Simulation summary

monoclinic HfO2, B(Hf), charge 0, spin 1/2, about C1 symmetry, nucleus: O with 3 Hf at 2.11 to 2.23 Å and 1 O at 2.19 Å, with the most spin | r²SCAN on HSE06 geometries | ¹⁷O nuclear quadrupole coupling e²Qq/h: -9.76 MHz | atomic spin population (Voronoi partitioning): 0.617 electrons
monoclinic ZrO2 (P21/c, monoclinic), N(i), charge 0, spin 1/2, about C1 symmetry, nucleus: O with 4 Zr at 2.17 to 2.29 Å, 2.77 Å from the atom with the most spin | r²SCAN on HSE06 geometries (remark: this charge is never the stable one) | ¹⁷O nuclear quadrupole coupling e²Qq/h: -0.80 MHz | atomic spin population (Voronoi partitioning): 0.032 electrons
α-Al2O3, V(Al)–C(Al), charge -1, spin 1/2, about C1 symmetry, nucleus: O with 3 Al at 1.77 to 1.86 Å, 3.14 Å from the atom with the most spin | r²SCAN on HSE06 geometries | ¹⁷O nuclear quadrupole coupling e²Qq/h: 1.87 MHz | atomic spin population (Voronoi partitioning): 0.049 electrons
α-quartz SiO2, O(i)–Sn(Si), charge +2, spin 1, about C1 symmetry, nucleus: O with 2 Si at 1.57 to 1.65 Å, 3.43 Å from the atom with the most spin | r²SCAN on HSE06 geometries | ¹⁷O nuclear quadrupole coupling e²Qq/h: -4.76 MHz | atomic spin population (Voronoi partitioning): 0.020 electrons
c-In2O3, Mg(In)–F(O), charge +1, spin 1/2, on the In site with 6 O at a mean 2.18 Å, about C1 symmetry, nucleus: O with 2 In at 2.19 to 2.29 Å and 1 Mg at 2.22 Å, with the most spin | r²SCAN on HSE06 geometries | ¹⁷O nuclear quadrupole coupling e²Qq/h: -11.6 MHz | atomic spin population (Voronoi partitioning): 0.685 electrons
HfSiO4 (I41/amd, tetragonal), H(i)–N(O), charge -1, spin 1/2, about C1 symmetry, nucleus: O with 1 Si at 1.61 Å and 2 Hf at 2.18 to 2.19 Å, 2.19 Å from the atom with the most spin | DD-PBE0 on HSE06 geometries (remark: this charge is never the stable one; the sign means little, as η is near 1) | ¹⁷O nuclear quadrupole coupling e²Qq/h: -2.73 MHz
A-type La2O3, C(La), charge +3, spin 1, about C1 symmetry, nucleus: O with 4 La at 2.34 to 2.43 Å, 6.4 Å from the atom with the most spin | r²SCAN on HSE06 geometries (remark: a lower, rearranged state exists; not fully relaxed) | ¹⁷O nuclear quadrupole coupling e²Qq/h: -0.89 MHz | atomic spin population (Voronoi partitioning): 0.045 electrons
InGaZnO4 (P2/m, monoclinic), V(Ga), Ga and Zn ordered in rows, charge -2, spin 1/2, about Cs symmetry, nucleus: O with 3 In at 2.09 to 2.10 Å, 3.22 Å from the atom with the most spin | r²SCAN on HSE06 geometries (remark: this charge is never the stable one; a lower, rearranged state exists; the state is in doubt) | ¹⁷O nuclear quadrupole coupling e²Qq/h: 2.98 MHz | atomic spin population (Voronoi partitioning): 0.044 electrons